Cs2MoOF5 [I4mm] by mBJ → theoretical band gap 2.67 eV
Ti3NbN4 [I4/mmm] by HSE06 → volume 9.6 Å³/atom